## NaCu2P in Cmcm
DFT (r2SCAN) results
volume per atom: 15.8 Å³ per atom

## Ni2Be2B3 in C2/c, monoclinic
DFT (PBE) results
volume per atom: 7.6 Å³ per atom